* W2SnS3Se3 in Cm, ε_biax = -0.8% in the (001) plane: r2SCAN+rVV10 calculated band gap 0.5 eV
* Cd2SiSeS3 in P1: MGGAC calculated band gap 2.9 eV